First-principles data

MACE-MPA-0 (machine-learned potential) gives PbSnNb2O6 (P4/mmm) (+0.8% biaxial strain in the (100) plane) a strain energy of 1.509 meV per atom and a mean biaxial stress (tension positive) of 2.154 GPa. DFT (PBE) predicts that GeSe2 (I-42d) (uniaxially strained by +3% along [001]) has a strain energy of 1.199 meV per atom and an axial stress under uniaxial loading (tensile positive) of 0.417 GPa. SevenNet-l3i5 (machine-learned potential) predicts that Y2Sc3N5 (R-3m) (-2.25% biaxial strain in the (10-10) plane, other dimensions held) has a strain energy of 18.38 meV per atom and a mean biaxial stress (tension positive) of -10.70 GPa. DFT-LDA gives ordered Ge0.75Si0.25 (R3m) ((0001) in-plane biaxial strain of -1.5%) a strain energy of 6.035 meV per atom and a mean biaxial stress (tension positive) of -3.125 GPa. SevenNet-l3i5 (machine-learned potential) predicts that Zr3Si3N8 (R3) (+1.6% strain along the [0001] axis, no transverse cell relaxation) has a strain energy of 3.163 meV per atom and an axial stress under uniaxial loading (tensile positive) of 5.266 GPa. MACE-MPA-0 (machine-learned potential) predicts that α-W2C (P-3m1) (+0.8% biaxial strain in the (0001) plane) has a strain energy of 2.052 meV per atom and a mean biaxial stress (tension positive) of 3.264 GPa. CHGNet 0.3.0 (machine-learned potential) gives InSb-I (+1% strain along the [001] axis, no transverse cell relaxation) a strain energy of 0.497 meV per atom and an axial stress under uniaxial loading (tensile positive) of 0.476 GPa. DFT (PBEsol) predicts that MgTaNbO6 (P-42_1m) (-2.4% strain along the [001] axis, no transverse cell relaxation) has a strain energy of 8.353 meV per atom and an axial stress under uniaxial loading (tensile positive) of -10.03 GPa. EAM (force field) gives TaMoCo6 (P-6m2) ((0001) in-plane biaxial strain of -2.25%) a strain energy of 15.03 meV per atom and a mean biaxial stress (tension positive) of -9.345 GPa. MACE-MPA-0 (machine-learned potential) gives ZrSiC2 (P3m1) ((0001) in-plane biaxial strain of +2%) a strain energy of 8.161 meV per atom and a mean biaxial stress (tension positive) of 4.693 GPa. PET-OMat-S (machine-learned potential) predicts that LaNi2As2 (P4/nmm) ((001) in-plane biaxial strain of -3.6%) has a strain energy of 22.29 meV per atom and a mean biaxial stress (tension positive) of -5.916 GPa. r2SCAN meta-GGA gives HfTiVN3 (P3m1) (+1.6% biaxial (10-10) strain at constant perpendicular cell length) (remark: doubtful) a strain energy of 9.926 meV per atom.